Calculated properties

Crystal & System & Theory & Remark & d(Mo–F) at the transition state for the bond being cleaved [Å] & Absolute value of the transition-state imaginary frequency, frozen slab [cm⁻¹] & net Bader charge of the adsorbate at the transition state [e] & ZPE correction to E_a,fwd [eV] \\
\hline
MoF6* → MoF5* + F* on Mo(110) precovered with 5.3 H/nm² & simulation cell of 1.12 nm² in the surface plane & rev-vdW-DF2 & DFT didn't follow the whole path; the saddle is mainly another motion than the bond's breaking; further bonds break past the saddle & 2.16 & 43 & -1.71 & -0.01 \\